We ran r²SCAN on Be1 Ge35 Ti35 V1 in P1 (remark: the magnetic order is undecided) and found that its magnetic moment is 0.0 μB/atom.

We ran r²SCAN on Ni6GaSi in P4/mmm and found that its magnetic moment is 0.2 μB/atom.

When Mg3 O2 Sc9 in P-3m1 is calculated with r²SCAN (remark: the magnetic order is undecided), the magnetic moment is 0.0 μB/atom.

We ran r²SCAN on F1 N2 Rb1 U1 in P4/mmm and found that its magnetic moment is 0.0 μB/atom.